First-principles data

Task: estimate the DFT-r2SCAN result for GdNpO<sub>4</sub> in P4/mmm.
Answer: volume 12.8 Å³ per atom

Task: estimate the DFT-r2SCAN result for CaSi(PO<sub>4</sub>)<sub>2</sub> in C2/m.
Answer: nearest neighbours (P–O) 1.50 Å, nearest neighbours (Si–O) 1.72 Å and nearest neighbours (Ca–O) 2.41 Å

Q: What does DFT-r2SCAN give for ordered Mg<sub>0.125</sub>Zn<sub>0.875</sub>O in Cm?
A: The bulk over shear modulus is 3.41, the longitudinal sound speed is 6.17 km/s, the transverse sound speed is 2.83 km/s, the mean sound speed is 3.19 km/s, the Debye temperature is 417 K and the minimum lattice thermal conductivity is 1.3 W/(m K).

Q: What does DFT-r2SCAN give for GdY<sub>2</sub>Cu<sub>3</sub>In<sub>3</sub> in Amm2?
A: The electrons per atom (filled shells, Cu 3d) is 9.7, the band centre from the Fermi level (filled shells, Cu 3d) is -3.27 eV, the electrons per atom (filled shells, In 5s) is 1.2, the band centre from the Fermi level (filled shells, In 5s) is -5.88 eV, the electrons per atom (filled shells, In 5p) is 2.5 and the band centre from the Fermi level (filled shells, In 5p) is -2.44 eV.